Relaxed structures from a DFT study of an ordered monolayer of the carboxylic acid C5H10O2 (R-COOH → RCOO* + H*, R = butyl, H* on a surface anion) on bare tetragonal SrTiO3(001), SrO-ended

They can include metastable forms, forms that only their symmetry keeps from distorting, and reference structures, such as a clean host or a free molecule. Many lattices were held, and may come from another functional. Learned potentials proposed many of the starting structures, and made any amorphous part.

A slab (15 C, 30 H, 34 O, 12 Sr and 8 Ti atoms), relaxed in rev-vdW-DF2 with the first 20 atoms held:
99
Lattice="5.5023 0 0 0 11.0046 0 0 0 36" pbc="T T F"
O 5.495 0.001 1
O 2.754 2.752 1
O 5.495 5.503 1
O 2.754 8.255 1
Sr 2.751 0.003 1.193
Sr 5.499 2.754 1.193
Sr 2.751 5.505 1.193
Sr 5.499 8.256 1.193
Ti 5.501 0.002 2.918
O 1.31 1.441 2.95
Ti 2.749 2.753 2.918
Ti 5.501 5.505 2.918
O 1.31 6.943 2.95
Ti 2.749 8.256 2.918
O 4.061 1.313 2.957
O 4.188 4.064 2.957
O 1.437 4.192 2.951
O 4.061 6.816 2.957
O 4.188 9.567 2.957
O 1.437 9.694 2.951
O 2.689 2.73 4.892
O 0.079 5.573 4.934
Sr 2.734 0.044 5.001
Sr 0.031 2.754 4.963
Sr 2.741 5.457 4.978
Sr 5.48 8.238 4.998
O 2.649 8.298 5.001
O 0.086 10.934 4.982
O 4.269 4.028 6.695
O 4.055 1.254 6.808
O 3.965 6.765 6.834
Ti 5.489 0.041 6.874
Ti 5.463 5.537 6.871
Ti 2.731 8.251 6.917
O 4.223 9.514 6.949
O 1.289 1.464 6.985
Ti 2.783 2.843 6.961
O 1.485 4.264 6.956
O 1.18 7.028 7.062
O 1.48 9.737 7.194
O 3.018 2.805 8.765
Sr 2.725 0.234 8.926
Sr 0.036 2.784 8.893
O 5.232 5.282 8.856
O 5.228 0.168 8.994
O 2.958 7.966 8.986
Sr 5.458 8.42 8.962
Sr 2.65 5.436 9.249
H 5.478 5.796 9.687
H 2.586 8.507 9.721
H 0.119 10.98 9.874
O 1.402 9.657 10.636
O 1.467 1.607 10.797
O 1.436 3.838 10.904
O 0.446 6.768 10.874
C 2.009 2.719 11.134
O 3.532 10.011 11.185
H 4.02 3.429 11.283
O 3.898 5.973 11.363
C 2.313 9.932 11.519
H 3.813 1.691 11.703
C 4.988 6.509 11.707
C 3.372 2.699 11.803
H 1.315 0.186 12.86
C 1.862 10.231 12.932
H 5.444 3.665 13.248
C 5.154 6.931 13.15
H 1.805 7.196 13.219
H 4.933 8.017 13.165
H 1.105 9.482 13.218
C 3.359 3.118 13.28
H 2.97 4.149 13.348
H 3.776 10.998 13.564
H 1.26 5.603 13.735
H 4.354 6.442 13.73
H 5.146 2.012 13.788
C 1.015 6.68 13.792
H 2.673 2.468 13.856
C 4.769 3.05 13.871
C 2.994 10.32 13.95
H 3.479 9.331 14.043
H 2.095 0.793 15.252
C 4.839 3.511 15.325
C 1.008 7.135 15.255
H 0.729 8.205 15.297
C 2.543 10.789 15.333
H 4.523 4.562 15.421
H 3.15 7.481 15.491
H 0.361 3.434 15.725
H 1.739 10.131 15.71
H 0.206 6.597 15.794
H 4.517 0.457 15.971
H 4.179 2.907 15.971
H 2.617 5.854 15.975
C 2.335 6.92 15.977
C 3.702 10.813 16.332
H 4.12 9.802 16.47
H 2.283 7.251 17.027
H 3.387 0.18 17.32

A slab (15 C, 30 H, 34 O, 12 Sr and 8 Ti atoms), relaxed in rev-vdW-DF2 with the first 20 atoms held:
99
Lattice="5.5023 0 0 0 11.0046 0 0 0 36" pbc="T T F"
O 5.495 0.001 1
O 2.754 2.752 1
O 5.495 5.503 1
O 2.754 8.255 1
Sr 2.751 0.003 1.193
Sr 5.499 2.754 1.193
Sr 2.751 5.505 1.193
Sr 5.499 8.256 1.193
Ti 5.501 0.002 2.918
O 1.31 1.441 2.95
Ti 2.749 2.753 2.918
Ti 5.501 5.505 2.918
O 1.31 6.943 2.95
Ti 2.749 8.256 2.918
O 4.061 1.313 2.957
O 4.188 4.064 2.957
O 1.437 4.192 2.951
O 4.061 6.816 2.957
O 4.188 9.567 2.957
O 1.437 9.694 2.951
O 2.684 2.811 4.925
O 0.055 10.983 4.897
Sr 0.018 2.707 4.983
Sr 2.78 5.492 4.987
O 0.061 5.557 4.993
O 2.662 8.191 4.99
Sr 0.02 8.307 5.008
Sr 2.721 10.989 4.965
O 3.964 1.258 6.701
Ti 2.814 2.771 6.847
O 4.2 9.503 6.834
O 1.247 1.526 6.946
O 4.262 4 6.867
Ti 0.044 5.501 6.91
Ti 2.783 8.276 6.893
Ti 5.488 0.094 6.977
O 1.545 4.29 6.981
O 3.989 6.744 6.957
O 1.46 9.73 7.005
O 1.237 6.997 7.197
O 5.245 0.098 8.791
O 2.805 2.563 8.849
Sr 2.723 0.021 8.908
Sr 0.032 8.493 8.937
O 5.312 5.196 8.957
Sr 2.804 5.546 8.966
O 3.025 8.44 8.997
Sr 0.267 2.709 9.308
H 3.208 2.902 9.702
H 0.168 5.751 9.685
H 2.629 8.157 9.852
O 1.391 6.905 10.581
O 1.279 9.831 10.842
O 1.305 1.055 11.013
O 1.811 4.1 11.023
O 3.921 3.342 11.054
O 4.754 7.2 11.132
C 0.728 10.931 11.191
H 4.306 10.005 11.429
C 0.463 7.061 11.474
H 4.295 0.797 11.563
C 2.82 3.648 11.652
C 4.849 10.883 11.827
C 0.872 7.111 12.928
H 1.658 6.353 13.088
H 1.37 8.091 13.067
C 2.773 3.469 13.153
H 0.836 2.536 13.252
H 3.388 2.587 13.402
C 4.873 10.76 13.358
H 2.8 0.358 13.535
H 0.8 4.273 13.525
H 3.05 9.62 13.494
H 3.313 4.333 13.589
H 4.722 5.968 13.704
H 4.436 7.701 13.672
H 0.01 9.909 13.657
H 5.33 0.661 13.796
C 1.376 3.36 13.753
C 5.207 6.943 13.896
C 3.459 10.558 13.913
C 1.423 3.128 15.264
C 0.11 7.027 15.367
C 3.411 10.516 15.439
H 1.966 2.188 15.472
H 4.934 2.267 15.462
H 0.885 6.268 15.584
H 0.586 8.008 15.561
H 2.019 3.932 15.739
H 4.994 4.016 15.738
H 4.096 9.75 15.837
H 2.397 10.282 15.805
H 3.709 0.477 15.878
C 0.037 3.074 15.901
H 3.644 7.596 16.123
H 3.949 5.851 16.151
C 4.42 6.835 16.306
H 0.091 2.9 16.988
H 4.716 6.9 17.365

A slab (15 C, 30 H, 34 O, 12 Sr and 8 Ti atoms), relaxed in rev-vdW-DF2 with the first 20 atoms held:
99
Lattice="5.5023 0 0 0 11.0046 0 0 0 36" pbc="T T F"
O 5.495 0.001 1
O 2.754 2.752 1
O 5.495 5.503 1
O 2.754 8.255 1
Sr 2.751 0.003 1.193
Sr 5.499 2.754 1.193
Sr 2.751 5.505 1.193
Sr 5.499 8.256 1.193
Ti 5.501 0.002 2.918
O 1.31 1.441 2.95
Ti 2.749 2.753 2.918
Ti 5.501 5.505 2.918
O 1.31 6.943 2.95
Ti 2.749 8.256 2.918
O 4.061 1.313 2.957
O 4.188 4.064 2.957
O 1.437 4.192 2.951
O 4.061 6.816 2.957
O 4.188 9.567 2.957
O 1.437 9.694 2.951
O 5.447 0.017 4.896
O 2.836 8.21 4.925
Sr 5.488 2.701 5.01
O 2.831 2.833 4.989
O 5.399 5.436 4.996
Sr 2.722 5.518 4.999
Sr 5.487 8.31 4.972
Sr 2.785 10.998 4.963
O 1.524 9.736 6.699
O 1.319 1.491 6.823
O 1.219 6.988 6.768
Ti 2.747 2.712 6.874
Ti 5.475 5.512 6.913
Ti 2.705 8.199 6.864
O 4.058 1.294 6.971
O 1.468 4.234 6.985
O 3.917 6.726 7.041
O 4.24 9.492 6.979
Ti 0.039 10.898 6.971
O 4.234 4.025 7.214
O 2.424 8.479 8.843
O 0.264 10.952 8.791
Sr 5.493 2.504 8.916
O 0.215 5.879 8.936
Sr 2.796 10.961 8.857
O 2.529 2.555 9.008
Sr 2.66 5.266 9.039
Sr 5.404 8.352 9.342
H 5.3 5.316 9.628
H 2.733 7.931 9.623
H 2.884 2.651 9.917
O 4.34 4.19 10.64
O 3.327 7.037 10.803
O 4.241 1.212 10.872
O 4.112 9.981 10.925
O 1.03 3.943 10.971
C 4.694 0.073 11.239
C 5.357 4.104 11.43
O 1.28 7.723 11.449
H 1.212 0.693 11.626
C 2.469 7.398 11.713
C 0.457 0.023 12.082
H 0.847 9.997 12.076
C 5.157 4.239 12.919
H 2.99 4.35 12.977
H 5.318 5.315 13.139
C 2.971 7.392 13.142
H 3.946 7.91 13.142
H 3.625 2.733 13.203
H 0.483 3.705 13.412
H 3.193 6.338 13.386
C 0.211 0.486 13.528
H 5.441 1.554 13.525
C 3.804 3.791 13.47
H 3.684 10.76 13.693
H 1.01 7.539 14.031
H 1.902 9.062 13.997
H 1.165 0.41 14.085
C 2.015 7.977 14.175
H 4.911 9.622 14.252
C 4.633 10.691 14.257
C 3.76 3.968 14.99
H 4.053 5.005 15.244
H 2.049 2.65 15.325
H 1.637 4.379 15.267
H 4.536 3.327 15.448
C 2.398 3.658 15.608
C 2.481 7.739 15.612
C 4.412 0.163 15.692
H 4.058 1.206 15.711
H 3.507 8.132 15.737
H 2.545 6.652 15.798
H 3.666 10.551 16.217
H 5.348 0.122 16.274
H 1.487 9.467 16.496
H 0.534 7.969 16.573
C 1.557 8.377 16.648
H 2.433 3.705 16.708
H 1.916 8.204 17.675

A slab (15 C, 30 H, 34 O, 12 Sr and 8 Ti atoms), relaxed in rev-vdW-DF2 with the first 20 atoms held:
99
Lattice="5.5023 0 0 0 11.0046 0 0 0 36" pbc="T T F"
O 5.495 0.001 1
O 2.754 2.752 1
O 5.495 5.503 1
O 2.754 8.255 1
Sr 2.751 0.003 1.193
Sr 5.499 2.754 1.193
Sr 2.751 5.505 1.193
Sr 5.499 8.256 1.193
Ti 5.501 0.002 2.918
O 1.31 1.441 2.95
Ti 2.749 2.753 2.918
Ti 5.501 5.505 2.918
O 1.31 6.943 2.95
Ti 2.749 8.256 2.918
O 4.061 1.313 2.957
O 4.188 4.064 2.957
O 1.437 4.192 2.951
O 4.061 6.816 2.957
O 4.188 9.567 2.957
O 1.437 9.694 2.951
O 0.058 5.492 4.896
O 2.653 8.3 4.929
O 0.102 0.066 4.999
O 2.662 2.671 4.987
Sr 0.011 2.804 5.008
Sr 2.715 5.512 4.962
Sr 0.01 8.198 4.971
Sr 2.776 10.992 5.003
O 3.968 6.769 6.701
O 4.182 4.01 6.815
O 4.283 9.516 6.77
Ti 2.751 2.795 6.871
Ti 2.791 8.318 6.868
Ti 0.021 10.998 6.918
O 4.024 1.266 6.987
O 1.443 4.214 6.969
Ti 5.459 5.617 6.973
O 1.252 7.024 6.992
O 1.587 9.789 7.055
O 1.257 1.482 7.21
Sr 2.704 5.549 8.846
O 5.231 5.548 8.793
O 3.081 8.027 8.849
Sr 0.003 2.99 8.9
O 5.277 10.639 8.945
O 2.963 2.936 8.996
Sr 2.833 0.258 9.065
Sr 0.085 8.167 9.365
H 0.19 0.185 9.65
H 2.752 8.579 9.617
H 2.615 2.902 9.912
O 1.136 1.304 10.689
O 1.309 4.279 10.827
O 2.115 9.454 10.804
O 4.443 1.603 10.949
O 1.377 6.515 10.938
C 0.812 5.397 11.199
C 0.104 1.452 11.444
O 4.176 8.819 11.456
H 4.441 4.487 11.746
C 2.97 9.085 11.714
H 4.433 6.287 11.769
C 5.028 5.388 12.005
C 0.247 1.42 12.946
H 2.349 0.923 13.1
C 2.443 8.936 13.128
H 5.382 0.418 13.248
H 2.01 2.647 13.203
H 1.962 7.937 13.151
H 1.623 9.659 13.276
H 5.017 2.136 13.36
C 1.638 1.655 13.523
C 5.32 5.376 13.514
H 0.476 4.521 13.757
H 0.377 6.293 13.784
H 4.324 8.333 14.005
H 3.483 4.382 14.053
H 3.382 6.141 14.087
H 3.98 10.053 14.147
C 3.512 9.053 14.211
C 4.04 5.291 14.345
C 1.604 1.556 15.051
H 1.15 0.587 15.335
H 3.667 0.916 15.345
H 0.922 2.332 15.449
H 3.429 2.667 15.489
C 2.97 8.844 15.626
C 2.975 1.69 15.711
H 2.552 7.823 15.711
C 4.317 5.279 15.847
H 2.125 9.533 15.804
H 4.943 4.415 16.128
H 4.857 6.189 16.155
H 3.387 5.224 16.436
H 4.903 8.391 16.537
C 4.04 9.059 16.697
H 4.419 10.094 16.673
H 2.909 1.592 16.806
H 3.65 8.868 17.709

A slab (5 C, 10 H, 16 O, 6 Sr and 4 Ti atoms), relaxed in rev-vdW-DF2 with the first 10 atoms held:
41
Lattice="5.5023 0 0 0 5.5023 0 0 0 36" pbc="T T F"
O 5.495 0.001 1
O 2.754 2.752 1
Sr 2.751 0.003 1.193
Sr 5.499 2.754 1.193
Ti 5.501 0.002 2.918
O 1.31 1.441 2.95
Ti 2.749 2.753 2.918
O 4.061 1.313 2.957
O 4.188 4.064 2.957
O 1.437 4.192 2.951
O 0.015 0.071 4.933
Sr 2.739 0.024 4.987
O 2.752 2.657 4.958
Sr 5.486 2.75 4.959
Ti 2.762 2.806 6.834
O 1.26 3.977 6.808
O 3.983 4.232 6.825
Ti 0.029 0.009 7.018
O 4.22 1.498 7.05
O 1.517 1.277 7.102
Sr 0.027 2.788 8.822
O 5.473 5.24 8.815
Sr 2.86 0.144 8.991
O 2.82 3.125 9.049
H 2.667 2.684 9.909
O 1.237 1.407 10.728
O 4.494 1.457 10.824
C 0.118 0.956 11.163
H 1.776 4.121 11.439
H 4.841 4.587 11.841
C 0.115 5.31 12.158
C 1.454 4.613 12.38
H 2.227 5.365 12.62
H 3.054 2.336 12.761
H 5.244 0.228 13.113
H 0.602 2.816 13.226
C 1.389 3.55 13.479
C 2.72 2.83 13.688
H 3.508 3.537 13.997
H 1.066 4.032 14.422
H 2.64 2.058 14.473

A slab (5 C, 10 H, 16 O, 6 Sr and 4 Ti atoms), relaxed in rev-vdW-DF2 with the first 10 atoms held:
41
Lattice="5.5023 0 0 0 5.5023 0 0 0 36" pbc="T T F"
O 5.495 0.001 1
O 2.754 2.752 1
Sr 2.751 0.003 1.193
Sr 5.499 2.754 1.193
Ti 5.501 0.002 2.918
O 1.31 1.441 2.95
Ti 2.749 2.753 2.918
O 4.061 1.313 2.957
O 4.188 4.064 2.957
O 1.437 4.192 2.951
O 2.727 2.718 4.931
O 0.035 0.035 4.956
Sr 2.741 0.007 4.969
Sr 5.494 2.756 4.977
Ti 5.493 0 6.841
O 4.238 1.454 6.945
O 1.272 4.047 6.934
O 4.053 4.231 6.854
O 1.446 1.267 7.025
Ti 2.747 2.75 7.016
O 2.828 2.824 8.849
Sr 2.761 5.46 8.825
Sr 5.484 2.787 8.868
O 5.361 5.31 9.031
H 0.108 0.308 9.857
O 0.541 1.659 10.984
O 2.289 0.273 11.191
C 1.57 1.224 11.626
H 2.792 3.622 11.87
H 3.979 2.337 12.186
C 3.13 2.89 12.623
H 4.272 5.449 12.842
C 1.983 1.903 12.912
H 0.044 4.233 13.053
H 1.121 2.432 13.349
C 4.67 4.694 13.538
H 2.324 1.133 13.624
C 3.602 3.646 13.866
H 2.734 4.14 14.343
H 5.023 5.212 14.445
H 3.992 2.923 14.609

A slab (5 C, 10 H, 16 O, 6 Sr and 4 Ti atoms), relaxed in rev-vdW-DF2 with the first 10 atoms held:
41
Lattice="5.5023 0 0 0 5.5023 0 0 0 36" pbc="T T F"
O 5.495 0.001 1
O 2.754 2.752 1
Sr 2.751 0.003 1.193
Sr 5.499 2.754 1.193
Ti 5.501 0.002 2.918
O 1.31 1.441 2.95
Ti 2.749 2.753 2.918
O 4.061 1.313 2.957
O 4.188 4.064 2.957
O 1.437 4.192 2.951
O 2.691 2.771 4.931
Sr 2.743 0.011 4.973
Sr 0.01 2.762 4.969
O 0.062 5.461 4.955
Ti 5.474 0.001 6.839
O 4.242 1.467 6.807
O 4.015 4.255 6.898
O 1.451 1.265 6.984
Ti 2.753 2.744 7.017
O 1.251 4.053 7.076
O 2.922 2.653 8.84
Sr 5.486 2.711 8.867
Sr 2.714 5.499 8.861
O 5.208 0.17 9.006
H 0.161 5.301 9.802
O 1.344 4.4 10.659
O 0.798 2.312 11.263
H 3.901 3.771 11.332
C 1.402 3.398 11.479
H 4.8 0.404 12.013
H 3.035 0.634 12.059
C 3.672 4.082 12.368
C 3.877 0.092 12.532
C 2.253 3.578 12.719
H 4.412 3.552 12.993
H 2.276 2.623 13.261
H 1.741 4.314 13.367
C 3.992 0.496 14.004
H 4.174 1.575 14.116
H 4.834 5.468 14.482
H 3.079 0.249 14.573
